First-principles data

We ran SevenNet-l3i5 (machine-learned potential) on the (10-10) surface of PtCu5 [P-3m1] (9.1 Å film) and found that its surface energy per unit area is 1.57 J/m2. We ran PET-OMat-S (machine-learned potential) on a (100)-oriented IrLaSi3 surface [#107] (8.5 Å film) and found that its surface energy per unit area is 1.20 J/m2.